Cs2Ce2Se5 (space group Cmce) | r2SCAN+rVV10 shifted to the HSE06 gap | calculated absorption onset relative to the band gap: 0.00 eV | photon energy hν at the 10 per micron onset of direct absorption: 1.32 eV | absorption coefficient at 589 nm from direct transitions: 21 per μm | η_max of an ideal 0.5 μm thick solar cell (direct transitions only): 33.3 %
CdZnO2 (space group P2_1) | r2SCAN shifted to the HSE06 gap | calculated absorption onset relative to the band gap: 0.10 eV | photon energy hν at the 10 per micron onset of direct absorption: 2.56 eV | absorption coefficient at 589 nm from direct transitions: 7.6 per μm | η_max of an ideal 0.5 μm thick solar cell (direct transitions only): 29.4 %
Fe5(TeO3)6Cl2 (space group P1) | r2SCAN+U+rVV10 shifted to the HSE06 gap | calculated absorption onset relative to the band gap: 0.08 eV | photon energy hν at the 10 per micron onset of direct absorption: 3.22 eV | absorption coefficient at 589 nm from direct transitions: 0.35 per μm | η_max of an ideal 0.5 μm thick solar cell (direct transitions only): 19.4 %
BaGaSnH (space group P3m1) | r2SCAN shifted to the HSE06 gap | calculated absorption onset relative to the band gap: 0.03 eV | photon energy hν at the 10 per micron onset of direct absorption: 1.53 eV | absorption coefficient at 589 nm from direct transitions: 21 per μm | η_max of an ideal 0.5 μm thick solar cell (direct transitions only): 25.4 %
MgCdPdO4 (space group Imma) | r2SCAN shifted to the HSE06 gap | calculated absorption onset relative to the band gap: 0.38 eV | photon energy hν at the 10 per micron onset of direct absorption: 3.41 eV | absorption coefficient at 589 nm from direct transitions: 0.00 per μm | η_max of an ideal 0.5 μm thick solar cell (direct transitions only): 8.2 %
Bi3SbS6 (space group Cmc2_1) | r2SCAN+rVV10 shifted to the HSE06 gap | calculated absorption onset relative to the band gap: 0.26 eV | photon energy hν at the 10 per micron onset of direct absorption: 2.10 eV | absorption coefficient at 589 nm from direct transitions: 10 per μm | η_max of an ideal 0.5 μm thick solar cell (direct transitions only): 20.3 %
RbIrS2 (space group R-3m) | r2SCAN shifted to the HSE06 gap | calculated absorption onset relative to the band gap: 0.23 eV | photon energy hν at the 10 per micron onset of direct absorption: 2.98 eV | absorption coefficient at 589 nm from direct transitions: 0.00 per μm | η_max of an ideal 0.5 μm thick solar cell (direct transitions only): 10.9 %
BiVO3 (space group P21/c) | r2SCAN+U shifted to the HSE06 gap | calculated absorption onset relative to the band gap: 0.27 eV | photon energy hν at the 10 per micron onset of direct absorption: 2.94 eV | absorption coefficient at 589 nm from direct transitions: 0.00 per μm | η_max of an ideal 0.5 μm thick solar cell (direct transitions only): 6.8 %